When CuFeOTe [P3m1] is calculated with CHGNet 0.3.0 (machine-learned potential) (remark: not the ground state; without LO-TO splitting), the ω<sub>max</sub>(Γ) is 358 cm-1.